Computed values

interstitial F in amorphous InGaZnO4 (cooled at 3 K/ps), at a site where it rests at charge -1 as a fluoride ion, with F bonded to Zn at 1.97 Å, Zn at 2.06 Å, Fermi level at the conduction band minimum, against ½F2; r2SCAN (remark: a learned potential made the glass; not checked against measurements; one site in one model); formation energy at charge -1: -3.20 eV
amorphous Ga2O3 containing an O_i defect, site relaxing to a peroxide at q = 0, d(O–Ga) = 1.95, 2.01 Å on the first O and 2.02, 2.13 Å on the second, EF = E_CBM, μ_O = ½E(O2); HISS (remark: a learned potential made the glass; not checked against measurements, and a related check on crystals missed; one site in one model); formation energy at charge 0: 1.42 eV; formation energy at charge -2: -2.44 eV
interstitial oxygen in amorphous indium gallium zinc oxide (In:Ga:Zn = 1:1:2), at a site where it rests at charge 0 as a peroxide ion, with O bonded to Ga at 1.90 Å, In at 2.47 Å, and O bonded to Ga at 1.89 Å, Zn at 2.03 Å, Fermi level at the conduction band minimum, against ½O2; DD-PBE0 (remark: a learned potential made the glass; not checked against measurements, and a related check on crystals missed; one site in one model); formation energy at charge 0: 0.95 eV
SiClI adsorbed on Si-terminated NbSi2(10-12); r2SCAN+rVV10//rev-vdW-DF2 (remark: the same calculation in rev-vdW-DF2 missed its lab check; some starts fell apart, so it may be short-lived); formation energy w.r.t. HCl(g) + SiH4(g) + HI(g) + H2(g): -2.37 eV
atomic Al adsorbed on Al-terminated Al3Ta(110); r2SCAN+rVV10//rev-vdW-DF2 (remark: the same calculation in rev-vdW-DF2 missed its lab check); formation energy with respect to Al(s): 0.34 eV
Co/Si-terminated CoSi(100) with adsorbed SiCl2CH3; rev-vdW-DF2 (remark: this method missed its lab check); formation energy w.r.t. CH4(g) + SiH4(g) + HCl(g) + H2(g): -2.86 eV
adsorbed OH on Rh(111) with preadsorbed O at 7.9 atoms/nm², slab area 1.01 × 10⁻¹⁴ cm² per cell; rev-vdW-DF2 (remark: this method missed its lab check on clean surfaces; the layer rearranges into a higher form than its reference, and a lower one may exist; the search may have missed a lower arrangement of the layer); E_f (vs. H2O(g), H2(g)): 0.77 eV; change in adsorption energy relative to the clean surface (positive = weaker binding): 0.78 eV
N/Ti-terminated TiN(100) with adsorbed Ti(HBr)(NH)Br2; RPBE//rev-vdW-DF2 (remark: the same calculation in rev-vdW-DF2 missed its lab check; some starts fell apart, so it may be short-lived); formation energy ΔEf with respect to solid titanium and gaseous HBr, NH3 and H2: -3.75 eV
Ti(N(CH3)2)2(C2H4)Cl adsorbed on Al-terminated γ-TiAl(110); optB88-vdW//rev-vdW-DF2 (remark: the same calculation in rev-vdW-DF2 missed its lab check); E_form (ref. Ti(s), CH4(g), NH3(g), HCl(g), H2(g)): 0.96 eV
MoI adsorbed on Mo(111); RPBE//rev-vdW-DF2 (remark: the same calculation in rev-vdW-DF2 missed its lab check); ΔEf (vs. Mo(s), HI(g), H2(g)): -1.88 eV
substitutional Cl on the O site in amorphous In-Zn-O (In:Zn = 5:1), at an O site originally bonded to Zn at 2.04 Å, In at 2.27 Å, In at 2.32 Å, In at 2.43 Å, In at 2.53 Å, Fermi level at the conduction band minimum, against ½Cl2 and ½O2; HSE06 (remark: a learned potential made the glass; not checked against measurements; one site in one model); formation energy at charge +1: 0.97 eV; formation energy at charge -1: 3.26 eV
interstitial fluorine in amorphous indium gallium zinc oxide (In:Ga:Zn = 1:2:1), at a site where it rests at charge -1 as a fluoride ion, with F bonded to Ga at 1.91 Å, Fermi level at the conduction band minimum, against ½F2; DD-PBE0 (remark: a learned potential made the glass; not checked against measurements; one site in one model); formation energy at charge -1: -3.68 eV
CH3C/θ-CuAl2(001) (Al-terminated); r2SCAN+rVV10//rev-vdW-DF2 (remark: the same calculation in rev-vdW-DF2 missed its lab check); E_f (vs. CH4(g), H2(g)): 1.70 eV
SiHI(ads) on the mixed Ni–Si termination of NiSi(010) (unit cell edges b < a < c); rev-vdW-DF2 (remark: this method missed its lab check); E_f [SiH4(g)/HI(g)/H2(g) reference]: -2.08 eV
interstitial N2 molecule in a-InGaZnO of composition In:Ga:Zn = 10:1:1, void-adjacent site where it sits as molecular N2 in charge state 0, neither N bonded to a metal, EF at the CBM, relative to N2 gas; HSE06 (remark: a learned potential made the glass; not checked against measurements; without dispersion; one site in one model); formation energy at charge 0: 1.50 eV
CHNH2 adsorbed on Si-terminated tetragonal WSi2(112); optB88-vdW//rev-vdW-DF2 (remark: the same calculation in rev-vdW-DF2 missed its lab check; the surface itself rearranges); E_f [CH4(g)/NH3(g)/H2(g) reference]: 1.11 eV
CH3C(C)CHC(CH2)CH3 on Ru(0001); r2SCAN+rVV10//rev-vdW-DF2 (remark: the same calculation in rev-vdW-DF2 missed its lab check); E_f (vs. CH4(g), H2(g)): 4.83 eV
Ti(CH3CH(CH2)CH3)I3 adsorbed on the Al-terminated Al3Ti(110) surface; r2SCAN+rVV10//rev-vdW-DF2 (remark: the same calculation in rev-vdW-DF2 missed its lab check; may include the slab's own magnetism); formation energy ΔEf with respect to solid titanium and gaseous CH4, HI and H2: -3.25 eV
Al(N(CH3)3) adsorbed on W(110); rev-vdW-DF2 (remark: this method missed its lab check); formation energy ΔEf with respect to solid aluminum and gaseous CH4, NH3 and H2: 0.48 eV
Al/Ni-terminated NiAl(110) with adsorbed B2; optB88-vdW//rev-vdW-DF2 (remark: the same calculation in rev-vdW-DF2 missed its lab check; the surface itself rearranges); E_f (vs. BH3(g), H2(g)): -0.54 eV
Al/Ir-terminated IrAl(110) with adsorbed Ir(CH2CHCH); RPBE//rev-vdW-DF2 (remark: the same calculation in rev-vdW-DF2 missed its lab check); ΔEf (vs. Ir(s), CH4(g), H2(g)): 4.32 eV
C vacancy near the interface of SiO2 on 4H-SiC(11-20), 2.2 Å into the 4H-SiC from interface 2, at a site bonded to 4 Si, Fermi level at the VBM of 4H-SiC, against graphite; r2SCAN (remark: one site in one model; the defect moves or rebonds away from this site; a charge may be bound only by the small cell; not checked against measurements); formation energy of the defect with charge q = -1: 4.79 eV
Ta((CH3)3CN)(N(CH3)2)2 adsorbed on N-terminated ε-TaN(10-11); optB88-vdW//rev-vdW-DF2 (remark: the same calculation in rev-vdW-DF2 missed its lab check); formation energy ΔEf with respect to solid tantalum and gaseous CH4, NH3 and H2: 1.20 eV
CH3C(CH)OH adsorbed on Ir(211); r2SCAN+rVV10//rev-vdW-DF2 (remark: the same calculation in rev-vdW-DF2 missed its lab check); E_f [CH4(g)/H2O(g)/H2(g) reference]: 1.78 eV
Ti(N(CH3)2) adsorbed on Si/Ti-terminated C54-TiSi2(131) (axes a < b < c); rev-vdW-DF2 (remark: this method missed its lab check); formation energy ΔEf with respect to solid titanium and gaseous CH4, NH3 and H2: 0.30 eV
interstitial oxygen in amorphous indium gallium zinc oxide (In:Ga:Zn = 3:2:1), at a site where it rests at charge 0 as a peroxide ion, with O bonded to Ga at 1.91 Å, In at 2.16 Å, and O bonded to Zn at 1.98 Å, Ga at 2.01 Å, Fermi level at the conduction band minimum, against ½O2; HSE06 (relaxed in HSE06) (remark: a learned potential made the glass; not checked against measurements, and a related check on crystals missed; one site in one model); formation energy at charge 0: 0.81 eV; formation energy at charge -1: 0.41 eV; formation energy at charge -2: -1.01 eV
adsorbed NH2 on the Si-terminated (011) facet of IrSi (axes chosen so that b < a < c); rev-vdW-DF2 (remark: this method missed its lab check); E_f (vs. NH3(g), H2(g)): -0.93 eV
CH3NH adsorbed on Ni(111); RPBE//rev-vdW-DF2 (remark: the same calculation in rev-vdW-DF2 missed its lab check); E_f [CH4(g)/NH3(g)/H2(g) reference]: 1.34 eV
interstitial F in amorphous Ga-Zn-O with an Ga/Zn atomic ratio of 2/1, fluoride site at q = -1, F–Zn bond lengths 1.97 and 2.01 Å, Fermi level at the CBM, referenced to ½F2; HISS (remark: a learned potential made the glass; not checked against measurements; one site in one model); formation energy at charge -1: -4.46 eV
Ti(CH3NCH2)(N(CH3)2) adsorbed on Si-terminated TiSi(210) (axes b < c < a); optB88-vdW//rev-vdW-DF2 (remark: the same calculation in rev-vdW-DF2 missed its lab check); formation energy ΔEf with respect to solid titanium and gaseous CH4, NH3 and H2: 1.48 eV
vacant O site near the boundary between non-crystalline HfO2 and non-crystalline In3GaZn2O8, a-In3GaZn2O8 side, 0.7 Å from interface 2, local coordination 1 Hf + 3 In, Fermi level at the valence band maximum of a-In3GaZn2O8, O2 molecule reference; HSE06 (remark: one site in one model; not converged with the cell's size; a lower structure may be missing; not checked against measurements); formation energy of the defect with charge q = +2: -1.48 eV
cyclo[CCCHCHCH] adsorbed on Al/Rh-terminated RhAl(110); rev-vdW-DF2 (remark: this method missed its lab check); E_f (vs. CH4(g), H2(g)): 6.17 eV